First-principles data

| Compound | System | Method | Remark | Result |
|---|---|---|---|---|
| low-density amorphous InGaZnO4 (4.75 g/cm³) | Ga atom (bonded to 4 O; 3.85 Å from the defect) at an O vacancy (charge +2; the missing O was bonded to 2 In and 1 Ga; nearest metals In at 2.1 Å, In at 2.3 Å, Ga at 2.7 Å, Ga at 3.3 Å and Ga at 3.9 Å) | r²SCAN | such values missed their lab check; a learned potential made the glass | quadrupole coupling C_Q of ⁷¹Ga -27.0 MHz; field-gradient asymmetry η 0.79 |
| am-Ga2O3 | Ga atom (bonded to 4 O; 2.75 Å from the defect) at interstitial H (charge -1; as H on metal; nearest metals Ga at 1.6 Å, Ga at 2.3 Å, Ga at 2.6 Å, Ga at 2.7 Å and Ga at 3.1 Å) | r²SCAN | such values missed their lab check; a learned potential made the glass; usually not the lowest form at this charge; includes a lasting rearrangement of the glass | quadrupole coupling C_Q of ⁷¹Ga 13.4 MHz; field-gradient asymmetry η 0.51 |
| a-In–Ga–Zn–O with cation ratio In:Ga:Zn = 1:2:1 | Ga atom (bonded to 5 O; 1.96 Å from the defect) at an O vacancy (charge +2; the missing O was bonded to 3 Ga; nearest metals Ga at 2.0 Å, Ga at 2.1 Å, Ga at 2.2 Å, Zn at 2.7 Å and Zn at 3.1 Å) | r²SCAN | such values missed their lab check; a learned potential made the glass | quadrupole coupling C_Q of ⁷¹Ga 20.0 MHz; field-gradient asymmetry η 0.33 |
| a-In–Ga–Zn–O with cation ratio In:Ga:Zn = 1:3:2 | Ga atom (bonded to 4 O at 1.80 to 2.01 Å), defect-free, quenched sample 4 | LAK on r2SCAN geometries | such values missed their lab check; a learned potential made the glass | quadrupole coupling C_Q of ⁷¹Ga 29.4 MHz |
| a-In–Ga–Zn–O with cation ratio In:Ga:Zn = 2:2:1 | Ga atom (bonded to 4 O; 2.32 Å from the defect) at interstitial H (charge -1; as a hydroxyl; nearest metals Ga at 2.3 Å, In at 2.4 Å, In at 2.4 Å, Zn at 2.5 Å and Ga at 2.5 Å) | r²SCAN | such values missed their lab check; a learned potential made the glass; it may ionize in a larger cell; metals trap two of the electrons, and in HSE06 such forms are almost never as stable as charge +1 | quadrupole coupling C_Q of ⁷¹Ga 17.1 MHz; field-gradient asymmetry η 0.47 |
| amorphous In-Ga-O with In:Ga = 1:2 | Ga atom (bonded to 4 O; 3.20 Å from the defect) at interstitial H (charge -1; as H on metal; nearest metals Ga at 1.5 Å, In at 3.0 Å, In at 3.0 Å, Ga at 3.1 Å and Ga at 3.2 Å) | r²SCAN | such values missed their lab check; a learned potential made the glass; usually not the lowest form at this charge | quadrupole coupling C_Q of ⁷¹Ga 15.3 MHz; field-gradient asymmetry η 0.27 |
| a-In–Ga–Zn–O with cation ratio In:Ga:Zn = 3:1:1 | Ga atom (bonded to 4 O; 2.98 Å from the defect) at interstitial H (charge -1; as H on metal; nearest metals Zn at 1.7 Å, In at 1.9 Å, Zn at 2.5 Å, Ga at 3.0 Å and In at 3.1 Å) | r²SCAN | such values missed their lab check; a learned potential made the glass; usually not the lowest form at this charge | quadrupole coupling C_Q of ⁷¹Ga 11.2 MHz; field-gradient asymmetry η 0.55 |